Calculated properties

PdNi3Pt2Si2 (space group Pm) | SCAN | theoretical band gap 0.00 eV
Ta2ZnSn (space group Pmmm) | DFT (PBE) | lowest zone-centre optic mode frequency (negative when imaginary) -45.99 cm-1
Sc4InAlN6 (space group C2/m), ε = +2% along [001], all other strain components zero | PBE0 | theoretical band gap 2.71 eV
Mn5Si3 (space group P63/mcm), ε_[11-20] = +2%, uniaxial | DFT (PBEsol) | theoretical band gap 0.00 eV; vs experiment: unstrained Mn5Si3 (P63/mcm): band gap 0 eV (metallic, no gap)
zinc blende Si0.5Ge0.5, biaxially strained by +1.2% in the (110) plane | GFN1-xTB (tight binding) | theoretical minimum direct band gap 1.787 eV
NbTi3O8 (space group C2/m), biaxially strained by -1.2% in the (100) plane | GFN1-xTB (tight binding) | volume 9.3 A^3/atom
Pb7S4Se3 (space group R-3m), -2% uniaxial strain along [11-20] | DFT (PBEsol) | volume 26.6 A^3/atom
α-cristobalite GeO2 (space group P41212) | HSE06@PBE | theoretical band gap 5.09 eV; vs experiment: GeO2 (rutile, P42/mnm): band gap 4.68 eV
Sr3HfTi2O9 (space group P4/mmm), at 16 GPa | DFT (PBE) | unit-cell edge length a 3.919 Å | unit-cell parameter c 11.66 Å | mass density 6.317 g/cm3 | mean NN distance 2.087 Å | distance from oxygen to the closest atom in its first coordination shell 1.885 Å | maximum first-shell O–neighbour separation r_max 2.047 Å
MoSe2, 2D sheet | hybrid DFT (HSE06) | conduction band minimum below the vacuum level 3.51 eV
NbWS3Se, sheet | DFT (LDA) | theoretical band gap 0.00 eV
TiGeS2Se2, sheet | DFT (PBEsol) (remark: doubtful) | DOS near EF (about ±0.2 eV) 0.186 states/eV per atom